Computed values

compound; system; method; remark; 0 K thermochemical limit for the reaction [eV]
reaction WO2Br2(g) + e⁻ → WOBr2⁻(g) + O(g); -; ωB97M-V//ωB97X-D3(BJ); not checked against measurements; 4.74
gas-phase dissociative ionization e⁻ + TaCl5(SMe2) → TaCl4(SMe2)⁺ + Cl + 2 e⁻; -; B2GP-PLYP-D3(BJ)//ωB97X-D3(BJ); not checked against measurements; 10.22
neutral loss of OH on electron ionization of gaseous AsO2(OH) (products: AsO2⁺ + OH + 2 e⁻); -; B2GP-PLYP-D3(BJ)//ωB97X-D3(BJ); not checked against measurements; 13.87
dissociative ionization of gaseous VH4 by electron impact to give rearranged VH3⁺, neutral H and 2 outgoing electrons; -; r2SCAN-D4//ωB97X-D3(BJ); not checked against measurements; 8.87
gas-phase dissociative electron attachment e⁻ + GaMe2(OtBu) → GaMe(OtBu) + CH3⁻; -; PBE0-D3(BJ)//ωB97X-D3(BJ); not checked against measurements; 3.11
reaction VBr2(g) + e⁻ → VBr⁻(g) + Br(g); -; r2SCAN-D4//ωB97X-D3(BJ); "not checked against measurements; a ground state's spin is unsure"; 3.21
the gas-phase ion-pair formation e⁻ + SiHClBr2 → SiHClBr⁺ + Br⁻ + e⁻; -; ωB97M-V//ωB97X-D3(BJ); not checked against measurements; 8.29
gas-phase dissociative electron attachment e⁻ + Hf(NMe2)2(OEt) → Hf(NMe2)(OEt) + NMe2⁻; -; PBE0-D3(BJ)//ωB97X-D3(BJ); not checked against measurements; 3.35
the gas-phase dissociative ionization e⁻ + CoF2(NH2) → CoF2⁺ + NH2 + 2 e⁻; -; CCSD(T)//ωB97X-D3(BJ); not checked against measurements; 12.88
gas-phase ion-pair formation e⁻ + Nb(O)Me2 → NbMe2⁺ + O⁻ + e⁻; -; PBE0-D3(BJ)//ωB97X-D3(BJ); not checked against measurements; 12.83
gas-phase dissociative ionization e⁻ + PMe2 → PMe + CH3⁺ + 2 e⁻; -; B2GP-PLYP-D3(BJ)//ωB97X-D3(BJ); not checked against measurements; 12.58
dissociative electron ionisation of an isolated ZnCl2(PH3) molecule into ZnCl(PH3)⁺, atomic chlorine and 2 outgoing electrons; -; PBE0-D3(BJ)//ωB97X-D3(BJ); not checked against measurements; 10.66
gas-phase ion-pair formation e⁻ + MgH(NEtMe) → MgH⁻ + NEtMe⁺ (rearranged) + e⁻; -; B2GP-PLYP-D3(BJ)//ωB97X-D3(BJ); not checked against measurements; 7.45
gas-phase ion-pair formation e⁻ + AcOEt → CH3C(O)OCH2⁺ + CH3⁻ + e⁻; parent molecule: ethyl acetate; PBE0-D3(BJ)//ωB97X-D3(BJ); not checked against measurements; 11.12
reaction SeOF4(g) + e⁻ → SeF4⁻(g) + O(g); -; r2SCAN-D4//ωB97X-D3(BJ); not checked against measurements; -0.43
neutral loss of NH2 on electron ionization of gaseous Sb(NH2)3 (products: Sb(NH2)2⁺ + NH2 + 2 e⁻); -; CCSD(T)//ωB97X-D3(BJ); not checked against measurements; 9.38
reaction IrOF4(g) + e⁻ → IrOF3⁻(g) + F(g); -; r2SCAN-D4//ωB97X-D3(BJ); "not checked against measurements; a ground state's spin is unsure"; -1.05
dissociative ionization of gaseous AuCl(N2) by electron impact to give rearranged Au(N2)⁺, neutral Cl and 2 outgoing electrons; -; PBE0-D3(BJ)//ωB97X-D3(BJ); not checked against measurements; 12.28
reaction FeOF2(g) + e⁻ → FeF2⁻(g) + O(g); -; r2SCAN-D4//ωB97X-D3(BJ); "not checked against measurements; the double hybrid and the other functionals disagree"; 1.68
gas-phase dissociative electron attachment e⁻ + GeCl2(NMe2) → GeCl(NMe2)⁻ + Cl; -; PBE0-D3(BJ)//ωB97X-D3(BJ); not checked against measurements; 1.52
reaction CHFBr2(g) + e⁻ → CHBr2⁻(g) + F(g); -; CCSD(T)//ωB97X-D3(BJ); not checked against measurements; 2.83
gas-phase ion-pair formation e⁻ + Fe(CO)3(NCMe) → Fe(CO)2(NCMe)⁻ + CO⁺ + e⁻; NCMe: acetonitrile; PBE0-D3(BJ)//ωB97X-D3(BJ); not checked against measurements; 14.58
gas-phase dissociative ionization e⁻ + GaBr3(thf) → GaBr3 + THF⁺ + 2 e⁻; thf: tetrahydrofuran; B2GP-PLYP-D3(BJ)//ωB97X-D3(BJ); not checked against measurements; 10.55
HfCl3 + Cl⁺ + 2e⁻ channel in the electron ionization of gas-phase HfCl4; -; r2SCAN-D4//ωB97X-D3(BJ); not checked against measurements; 18.27